Task: estimate the PBEsol on HSE06 geometries result for Ca_Sn in rutile SnO₂ [No. 136] (charge 0, spin 1, about C2v symmetry, nucleus: Sn with 6 O at 2.04 to 2.07 Å, 4.73 Å from the atom with the most spin, mean of 4 alike) (remark: the isotropic part lacks core polarization).
Answer: isotropic ¹¹⁹Sn hyperfine coupling constant A_iso 17.2 MHz and ¹¹⁹Sn dipolar hyperfine coupling T (A∥ = a_iso + 2T) -0.11 MHz